Calculated properties

hydroxylated α-Al2O3(0001) surface with 15.3 bridging OH groups per nm², Sn atom (bonded to 2 Cl, and to O of the surface) of intact adsorbed SnCl2, 0.73 nm⁻² coverage by r2SCAN+rVV10 => shortest bond length Sn-Cl 2.60 Å, longest bond length Sn-Cl 2.61 Å, bond length Sn-O (to the surface) 2.24 Å, height above the adsorbate-free surface's top heavy atom 2.0 Å